Crystal; Symmetry; System; Method; Remark; Result
CaTaO2; C2/m; using the CaVO2 cell parameters; TASK; -; mean density of states in a window of roughly ±0.4 eV centred on E_F 0.336 states/eV per atom
SrTiV2O8; C2/m; -; HSE06; -; calculated bandgap energy 3.8 eV
fluorite-type PtSn2; Fm-3m; -; HSE06; -; "mean density of states in a window of roughly ±0.2 eV centred on E_F 0.271 states/eV per atom; mean Fermi speed 10.62 10⁵ m/s"
Al2TeSe; P-6m2; -; rev-vdW-DF2; without LO-TO splitting; highest optical phonon frequency at Γ 440 cm^-1
LiIBr2; R-3m; -; HSE06; -; "density 3.818 g/cc; average nearest-neighbour interatomic distance 2.731 Å; lattice constant a 4.265 Å; c-axis lattice parameter 24.32 Å; average of the 6 shortest interatomic distances from the Li site 2.807 Å"
LaTa2Fe3; P4/mmm; nonmagnetic calculation; PBEsol; -; "mean density of states in a window of roughly ±0.4 eV centred on E_F 0.897 states/eV per atom; ΔE relative to the FM-initialized calculation 0.00 meV per Fe atom"
MoNi3; Pmmn; +0.8% biaxial strain parallel to (001); HSEsol; -; "mean density of states in a window of roughly ±0.2 eV centred on E_F 0.447 states/eV per atom; strain-induced change in total energy 1.906 meV atom⁻¹; mean in-plane normal stress in the tension-positive convention 3.664 GPa"
Fe2Co2Cu5Au3; Cm; -1.5% biaxial strain parallel to (001); PBEsol; -; "lattice constant a 6.944 Å; b 7.642 Å; c-axis lattice parameter 5.972 Å; density 12.46 g/cc; average nearest-neighbour interatomic distance 2.472 Å; minimum first-shell distance around Co 2.337 Å"
Nb2Ti4Cu3; P-3m1; -; SevenNet-l3i5 (machine-learned potential); without LO-TO splitting; highest optical phonon frequency at Γ 219 cm^-1
Zr3NbSe8; P-6m2; -; r2SCAN; doubtful: it includes the strain energy of another functional's geometry; formation energy from the elements -1.3 eV atom⁻¹
GaAlN2; C2/m; -; r2SCAN; -; cell volume per atom 9 Å³/atom
Ta2WN3; P3; -; PBEsol; -; cell volume per atom 11 Å³/atom
Y3SbO6; R-3; -; r2SCAN; -; formation energy from the elements -3.2 eV atom⁻¹
Ni2Ge3; C2/c; -; LAK; -; mean density of states in a window of roughly ±0.2 eV centred on E_F 0.338 states/eV per atom
BiN2F5; Immm; -; HSE06+D3; -; cell volume per atom 18 Å³/atom
CsBH2F2; P1; -; r2SCAN; -; formation energy from the elements -1.8 eV atom⁻¹
Fe3Pt2Pd3; P-4m2; +3% biaxial strain in the (001) plane; PBEsol; -; cell volume per atom 14 Å³/atom
TaMoFe4; P-3m1; -; MACE-MPA-0 (machine-learned potential); -; "Hill shear modulus 76.17 GPa; Young's modulus (Voigt–Reuss–Hill average) 201.8 GPa; elastic constant C11 289.4 GPa; elastic constant C12 134.6 GPa; elastic constant C13 137.5 GPa; elastic constant C33 335.3 GPa"
TiV2W; Immm; -3% biaxial strain parallel to (100); HSE12s; -; calculated bandgap energy 0.0 eV
Ba3FeSn2O9; P-3m1; at 2.5 gigapascals; r2SCAN; -; cell volume per atom 13 Å³/atom
Fe5RuPd4; Cmmm; -1% biaxial strain parallel to (100); PBEsol; -; cell volume per atom 13 Å³/atom
BaCaAg4Ge2S8; P222; -; HSE06; -; cell volume per atom 23 Å³/atom
MgZr4N5; Immm; ε_biax = +3% in the (001) plane, all other strains zero; BEEF-vdW; -; "mean density of states in a window of roughly ±0.2 eV centred on E_F 0.276 states/eV per atom; strain-induced change in total energy 33.72 meV atom⁻¹; mean in-plane normal stress in the tension-positive convention 14.36 GPa"
Pb4SSe2Te; P2/m; -; r2SCAN; -; calculated bandgap energy 0.5 eV